First-principles data

compound & space group & case & method & volume per atom [Å^3/atom] \\
\hline
NbVO$_4$ & P2$_1$, no. 4 & uniaxially strained by +2% along [100] & DFT-PBEsol & 10.9 \\
ordered Ge$_{0.75}$Si$_{0.25}$O$_2$ & C2, no. 5 & (001) in-plane biaxial strain of -1% & DFT-PBEsol & 14.4 \\
ordered Sc$_{0.5}$Ga$_{0.5}$N & P3m1, no. 156 & - & DFT-PBEsol & 12.9 \\
AlGa$_3$In$_2$N$_6$ & Cm, no. 8 & (001) in-plane biaxial strain of +3% & SevenNet-l3i5 (machine-learned potential) & 13.4 \\